compound & case & theory & result \\
\hline
polar orthorhombic (Pca21) ZrO$_{2}$ with Ca on 3.12% of the cation sites and compensating vacancies on 1.56% of the O sites & (111) film, ε$_{xx}$ = ε$_{yy}$ = -1%, single SQS cell (Zr$_{31}$CaO$_{63}$) & r2SCAN+rVV10 & mean Bader charge of Ca 1.58 e; mean Bader charge of Zr 2.69 e; mean Bader charge of O -1.35 e \\
tetragonal P42/nmc Hf$_{0.5}$Zr$_{0.5}$O$_{2}$ with Ca substituting 3.12% of the cation sites and charge-compensating vacancies on 1.56% of the O sites & Zr$_{16}$Hf$_{15}$CaO$_{63}$ SQS supercell, one configuration, matched to the polar phase's (001) plane at 0% biaxial strain, own lowest-energy orientation & r2SCAN+rVV10 & mean Bader charge of Ca 1.58 e; mean Bader charge of Hf 2.73 e; mean Bader charge of Zr 2.69 e; mean Bader charge of O -1.36 e \\